electron ionization of gaseous AsO with loss of a neutral oxygen atom to leave As⁺ + 2e⁻ by B2GP-PLYP-D3(BJ)//ωB97X-D3(BJ) (remark: not checked against measurements; an atom's spin-orbit lowering may be too small) → thermochemical threshold energy at 0 K 14.59 eV
non-crystalline InGaZnO$_{4}$ formed by cooling at 270 kelvin per picosecond, O atom (neighbours Ga at 1.84 Å (which has 4 O), Zn at 1.94 Å (4 O), In at 2.06 Å (5 O); 2.64 Å from the defect) at an O vacancy holding one H (charge +1; as H on metal; the missing O was bonded to 1 In and 3 Zn; nearest metals Zn at 1.9 Å, Zn at 1.9 Å, Zn at 2.3 Å, In at 2.4 Å and Ga at 3.6 Å) by r²SCAN (remark: such values missed their lab check; a learned potential made the glass) → quadrupole coupling C_Q of ¹⁷O 6.49 MHz, field-gradient asymmetry η 0.41
gaseous Mo(NtBu)2H2, name: bis(tert-butylimido)dihydridomolybdenum by B2GP-PLYP-D3(BJ)//ωB97X-D3(BJ) (remark: not checked against measurements) → vertical electron affinity 0.45 eV, adiabatic electron affinity 0.97 eV, anion vertical detachment energy 1.47 eV
cuprite (red copper oxide), H$_{O}$ defect, μ$_{i}$ = μ$_{i}$(pure element) for every species by rev-vdW-DF2 with HSE06 band edges (remark: not checked against measurements) → formation energy with Fermi level in mid gap 2.73 eV, most stable charge with Fermi level in mid gap 1 e
Ta [Im-3m], interstitial O, most stable site, O next to 6 Ta by r²SCAN (remark: rough, from a coarse k-mesh) → relaxation volume 6.7 Å³
Ta–ligand bond scission in Ta(CH$_{3}$CH(CH$_{2}$)CH$_{3}$)Cl$_{4}$* giving TaCl$_{4}$* + CH$_{3}$CH(CH$_{2}$)CH$_{3}$* over Al-terminated Al$_{3}$Ta(110) by optB88-vdW//rev-vdW-DF2 (remark: the same calculation in rev-vdW-DF2 missed its lab check) → activation barrier from the adsorbed reactant 0.46 eV
gas-phase reaction NiCl2(OH2) → NiCl2 + H2O by PBE0-D3(BJ) → Ni-O distance to the leaving ligand in the reactant 2.021 Å, total Wiberg-Mayer bond order to the leaving ligand 0.23, relaxed force constant of the bond that breaks 103 N/m, Bader charge on the leaving ligand in the reactant 0.08 e, electronic dissociation energy to unrelaxed fragments 92 kJ/mol
4H-SiC [P63mc], B on Si's site next to C on Si's site, 4H polytype, charge +1, C1 symmetry, local vibrational mode: the 4th highest of 5 found about its light atoms, mostly of atoms other than the defect's C and B, in a phonon gap by r²SCAN (remark: its lab check passed, but had no case like this; the structure may be metastable in r2SCAN; the structure changed as it relaxed; further local modes may be missing) → harmonic wavenumber 682 cm-1, harmonic wavenumber (¹⁰B in place of ¹¹B at the defect's B) 685 cm-1
hydrogen interstitial (H_i) in a-In-Ga-Zn-O with In:Ga:Zn = 2:2:1, E$_{F}$ = E$_{CBM}$, μ = ½E(H$_{2}$) by DD-PBE0 (remark: a learned potential made the glass; the activation energy is too high, to judge by measurements) → standard deviation over samples of the lowest formation energy plus long-range migration barrier (charge +1) 0.11 eV
amorphous SiO2 with 4.1 OH per nm², band of the rock of CH2 bonded to C and N (mixed with the rock of CH3 bonded to C; rock of CH3 bonded to N; the higher in wavenumber of 2 such; 2 modes per cell) at the reacting site before the step O-H* + O-Hf(NEtMe)3* → (O)2Hf(NEtMe)2* + HNEtMe (earlier: Hf(NEtMe)4 binds at O-H and loses NEtMe as HNEtMe), 1.5 nm² cell by r2SCAN+rVV10 (remark: such values missed their lab check in r2SCAN+rVV10; one small patch, and a learned potential made the glass) → harmonic wavenumber (intensity-weighted mean) 1165 cm-1
Mo in place of one Co atom 3.0 Å below the Co/Si-terminated CoSi(100) surface by rev-vdW-DF2 (remark: this method missed its lab check on pure metals; the clean slab may be magnetic) → substitution energy (Mo taken from solid Mo, Co returned to ferromagnetic solid Co) 1.68 eV
Mo(NH$_{3}$)Cl$_{4}$* → Mo(NH$_{3}$)Cl$_{3}$* + Cl* on the Mo/N-terminated β-Mo$_{2}$N(001) surface by harmonic transition-state theory on optB88-vdW//rev-vdW-DF2 (remark: the same calculation in rev-vdW-DF2 missed its lab check on barriers) → log10 of the forward rate constant in s⁻¹ (200 °C) 8.7, log10 of the forward rate constant in s⁻¹ (300 °C) 9.4, log10 of the forward rate constant in s⁻¹ (400 °C) 10.0, log10 of the backward rate constant in s⁻¹ (300 °C, per site at unit coverages) 7.7
defect complex V_O + 2 H near the heterointerface of an amorphous SiO$_{2}$ film on amorphous InGaZnO$_{4}$, within non-crystalline SiO$_{2}$, 1.6 Å from interface no. 1 by HSE (remark: one site in one model; the passivant doesn't stay bonded at the defect; includes a wider rearrangement of the stack; its depth differs with its charge; this method missed its lab check) → transition level above valence band of amorphous InGaZnO4 (+4/+2) 2.27 eV
dissociation of adsorbed CH$_{3}$CH$_{2}$OH into adsorbed CH$_{3}$CH$_{2}$O and H on Ru(0001) with 1.3 preadsorbed ethylbenzene molecules per nm², 1.59 nm² cell, PhEt: ethylbenzene by rev-vdW-DF2 (remark: this method missed its lab check on clean surfaces' barriers) → activation barrier from the adsorbed reactant 0.69 eV, reverse activation barrier from the separately adsorbed products 1.36 eV
Be-doped anatase TiO$_{2}$ with 1 Be substituting for Ti and 1 oxygen vacancy per 12 formula units, configuration: lowest energy found, stress: zero, space group: Cm, axes: ideal anatase with a ≤ b by PBEsol on r2SCAN+rVV10 geometries (remark: not checked against measurements) → mean Born effective charge of Ti along a 6.01 e, mean Born effective charge of Ti along b 5.80 e, mean Born effective charge of Ti along c 5.40 e, mean Born effective charge of Be along a 3.19 e, mean Born effective charge of Be along b 1.69 e, mean Born effective charge of Be along c 2.25 e
CuAl$_{2}$ (copper dialuminide) [I4/mcm, tetragonal], freestanding 2.26-nm-thick (110)-oriented thin film, atomic layers: 21, termination: Al on both faces, as-cut spacing to next Al layer: 1.35 Å by r²SCAN → density of states at the Fermi level 0.366 states/(eV atom)
aqueous cleavage of the Si-O bond of Si(OH)2-O in the ring Si(OH)2O(SiH2O)2 (a cluster model of strained SiO2) by HF with H3O⁺, with 3 extra water molecules treated explicitly, 1 mol L⁻¹ preassembled etchant, via an associative pathway by ωB97M-V/C-PCM//B3LYP-D4 (remark: this method missed its lab check) → Gibbs energy barrier at 25 °C (largest rise from the reactants or any minimum reached first) 75.3 kJ/mol, log10 of the Eyring rate per bond in s⁻¹ (25 °C, 1 mol/L of preassociated etchant) -0.4
Zr(NMe2)4 adsorbed on bare rutile TiO2(110), coverage 0.87 per nm², intact by r2SCAN+rVV10 (remark: not checked against measurements; partly dissociated, with a bond stretched by over 18%; the gap nearly closes, so it's sensitive to the cell and method; depends on the slab's thickness; at best metastable, as a reacted form is lower in r2SCAN+rVV10) → adsorption energy (negative if bound) -2.86 eV
interstitial O at the coincidence interface of NiAl(110) with bcc Ta(110), one solute atom per 0.70 nm², with Ta strained 0.1% and 0.1% to fit a 2:3 surface-cell match at 0° rotation by r²SCAN (remark: not checked against measurements; an idealized interface, with no sites tried inside the Ta) → segregation energy from an interstitial site in bulk NiAl (negative if bound) (most stable site) -3.81 eV
MoSi$_{2}$ (moly disilicide) [I4/mmm, tetragonal], C11b structure, uniaxial tension along [110], all other stress components relaxed by r²SCAN (remark: past the first instability in r2SCAN) → strain energy (at 27.5% tensile strain) 687.4 meV/atom
C54 TiSi2(001) / 4 atomic planes of hcp Ti(0001) / C54 TiSi2(001) junction, bottom to top, 7:19:7 surface-cell matching, strain up to 1.2%, close-packed rows rotated by 11° then 11° from one crystal to the next, a < b < c by r2SCAN + Landauer transport (remark: this method missed its lab check on sharp joins of pure metals; an idealized interface; a lower structure may exist) → specific resistance 4.25 fΩ m², mean electron reflection probability 69.3 %, Landauer conductance per area 0.1630 ×10¹⁵ S/m²
Si (elemental silicon), Ag$_{i}$ defect, q = +1 by HSE → on-site force constant of Ag (in any direction) 5.7 eV/Å²
isolated neutral F–Ar atom pair, lowest-lying state found, measured from the free-atom dissociation limit by scalar-relativistic ωB97M-V (remark: not checked against measurements) → interaction energy (0.8 Å apart) 82.58 eV, interaction energy (0.9 Å apart) 49.09 eV, interaction energy (1 Å apart) 30.28 eV, interaction energy (1.1 Å apart) 19.48 eV, interaction energy (1.2 Å apart) 13.03 eV, interaction energy (1.3 Å apart) 8.918 eV
a-InGaZnO (In:Ga:Zn = 2:1:2), O atom (bonded to 1 In, 1 Ga and 1 Zn; 2.99 Å from the defect) at interstitial H (charge +1; as a hydroxyl; nearest metals Ga at 2.3 Å, Zn at 2.4 Å, Ga at 2.5 Å, Ga at 2.9 Å and In at 3.3 Å) by LAK on r2SCAN geometries (remark: such values missed their lab check; a learned potential made the glass; includes a lasting rearrangement of the glass; the sign means little, as η is near 1) → quadrupole coupling C_Q of ¹⁷O -2.92 MHz